Simulation summary

DFT (r2SCAN) run on NiRuGaAl [Pmmm], recoil-free γ-ray resonance absorption by ruthenium-99 finished: Ru isomer shift relative to Ru metal = -0.51 mm/s, quadrupolar coupling constant at the Ru nucleus = 0.11 mm/s, V_zz(Ru) = 1.44 ×10²¹ V/m², electric field gradient asymmetry η at the ruthenium nucleus = 0.38
DFT (r2SCAN) run on Zr2Pt2Al [P4/mbm] finished: D(E_F) with spin-orbit interaction = 0.55 per eV per atom, cohesive energy with SOC = 6.05 eV/atom
DFT (r2SCAN) run on V3RhAu [I4mm] finished: worst-axis ρ_0λ = 17.4 ×10⁻¹⁶ Ω m²
DFT (r2SCAN) run on TaMnRuAl [P4mm] finished: D(E_F) with spin-orbit interaction = 0.43 per eV per atom, cohesive energy with SOC = 5.53 eV/atom
DFT (r2SCAN) run on α-Ba2ZrF8 finished: shear modulus of elasticity = 27.5 GPa, Young's modulus E = 70.9 GPa, Poisson's ratio = 0.29, ρ = 5.31 g cm⁻³, bulk modulus (K) = 52.1 GPa, universal anisotropic index = 0.36
DFT (r2SCAN) run on Y2AuS [Cmcm] finished: DOS at the Fermi level = 0.47 per eV per atom
r2SCAN+rVV10 run on Rb2OsCl4F2 [I4/mmm] finished: AFM ordering temperature (T_N) = 7.7 K, mean-field ordering temperature = 10 K, Θ_CW = -13 K, magnon bandwidth W = 3.0 meV, maximum spin wave speed c_max = 2.1 km s⁻¹, slowest spin-wave velocity v_sw = 1.4 km s⁻¹
hybrid DFT (HSE06) run on Li2InGaSe4 [I-4] finished: calculated minimum direct energy gap = 2.89 eV, calculated band gap including spin-orbit coupling = 2.79 eV
hybrid DFT (HSE06) run on GaSb2O6 [P42/mnm] finished: calculated band gap including spin-orbit coupling = 0.00 eV
DFT (r2SCAN) run on Sc3As2P [P-3m1] finished: worst-axis ρ_0λ = 50.1 ×10⁻¹⁶ Ω m²
DFT (r2SCAN) run on Pd8AuTe2 [C2/m] finished: DOS at the Fermi level = 0.47 per eV per atom
r2SCAN+rVV10 run on Na3AgU2Te6 [C2/m] finished: energy separation to the next valence band of the same spin = 0.00 eV
DFT (r2SCAN) run on Mg2CdO3 [P-3m1] finished: 4d orbital population per Cd atom (occupied states) = 9.9, cadmium 4d band centre (filled states only, valence band top at zero) = -6.66 eV, 2p orbital population per O atom (occupied states) = 5.4, oxygen 2p band centre (filled states only, valence band top at zero) = -1.85 eV
r2SCAN+rVV10 run on K3Ce2ScS6 [C2/m] finished: E_f = -2.09 eV/atom
DFT (r2SCAN) run on AgHfGeO5 [C2/c] finished: hole effective mass along b = 5.7 m_e, hole effective mass at 11° from the a axis = 7.9 m_e, hole effective mass at 11 degrees from the direction perpendicular to the ab plane = 19 m_e
DFT (r2SCAN) run on AgMnZrS4 [Imma] finished: n-type DOS effective mass = 1.2 m_e, 300 K effective density of conduction-band states N_C = 3.2e+19 cm^-3, energy distance to the next-lowest conduction band with the same spin orientation = 1.15 eV, hole effective mass = 0.84 m_e, m*_DOS,h = 1.2 m_e, effective density of states for holes at room temperature = 3.2e+19 cm^-3
DFT (r2SCAN) run on YCuC [C2/m] finished: ε_2 at 0.5 eV excluding the intraband (Drude) term = 37, ε_2 at 0.75 eV excluding the intraband (Drude) term = 31, ε_2 at 1 eV excluding the intraband (Drude) term = 22, ε_2 at 1.25 eV excluding the intraband (Drude) term = 18, ε_2 at 1.5 eV excluding the intraband (Drude) term = 16, ε_2 at 2 eV excluding the intraband (Drude) term = 13
DFT (r2SCAN) run on Ta3Mn7FeAl [P3m1] finished: C11 = 264 GPa, C12 = 62.0 GPa, C13 = 60.7 GPa, C33 = 309 GPa, C44 = 92.7 GPa, C14 = 2.6 GPa
DFT (r2SCAN) run on Sc7In [Fm-3m] finished: ε_2 at 0.5 eV excluding the intraband (Drude) term = 86, ε_2 at 0.75 eV excluding the intraband (Drude) term = 64, ε_2 at 1 eV excluding the intraband (Drude) term = 42, ε_2 at 1.25 eV excluding the intraband (Drude) term = 29, ε_2 at 1.5 eV excluding the intraband (Drude) term = 21, ε_2 at 2 eV excluding the intraband (Drude) term = 10
r2SCAN+rVV10 run on C10H14S2 [C2/c] finished: 2p orbital population per C atom (occupied states) = 3.2, 1s orbital population per H atom (occupied states) = 0.7, hydrogen 1s band centre (filled states only, valence band top at zero) = -5.71 eV, 3p orbital population per S atom (occupied states) = 4.2, sulfur 3p band centre (filled states only, valence band top at zero) = -2.62 eV
r2SCAN+rVV10 run on Y3SnTe2 [C2/c] finished: DOS at the Fermi level = 0.31 per eV per atom
DFT (r2SCAN) run on YMg3Rh [P2_1/m] finished: CIE 1976 lightness = 82, a* coordinate in CIELAB color space = 0.00, colour coordinate b* = 6, chroma C* = 6
DFT (r2SCAN) run on Ta2Nb4In3C3 [C2/c] finished: mean Bader atomic volume of tantalum = 14.7 Å^3, mean Bader atomic volume of niobium = 14.3 Å^3, mean Bader atomic volume of indium = 22.7 Å^3, mean Bader atomic volume of carbon = 11.3 Å^3
DFT (r2SCAN) run on La3Au3Zn8 [C2/m] finished: worst-axis ρ_0λ = 32.1 ×10⁻¹⁶ Ω m²